Computed values

r2SCAN+rVV10 run on Ac4SiP2Se (P4/mmm) finished: average volume per atom = 31.8 A^3/atom
r2SCAN+rVV10 run on Hf8Hg3B4Bi5 (P-6m2) (remark: with spin-orbit coupling) finished: signed distance to the hull of all other phases (positive above) = 34 meV per atom
DFT-HSE06 run on Mg5Zn2O7 (Cmc21) finished: net magnetization = 0.00 μB per atom
DFT-r2SCAN run on SrLaSc3RuSn2 (P4mm) finished: heat of formation = -0.73 eV/atom
DFT-r2SCAN run on RaAg2SnS4 (P3121) finished: high-frequency dielectric constant ε∞ (r2SCAN) = 5.78
DFT-r2SCAN run on Zr8O2N7 (P-3m1) finished: bulk modulus B0 = 141 GPa
DFT-r2SCAN run on CaCu6O8 (Fm-3m) finished: mass per unit volume = 4.75 g cm⁻³, signed distance to the hull of all other phases (positive above) = 78 meV per atom, crystal binding energy relative to isolated atoms = 4.25 eV/atom, density of states at the Fermi level = 0.16 per eV per atom
r2SCAN+rVV10 run on La3GaN (Pm-3m) finished: heat of formation = -0.98 eV/atom